DFT results

crystal  symmetry  theory  remark  calculated energy band gap [eV]
Ti3SiO8  C2/m  mBJ  -  2.49
Cd6SSe2Te3  P3m1  DFT (PBEsol)  doubtful: the gap is so narrow that the bands may be crossed or inverted  0.05
KNaI2  R-3m  DFT (PBE)  -  3.84
indium aluminum oxide InAlO3  R3c  DFT (PBEsol)  -  2.21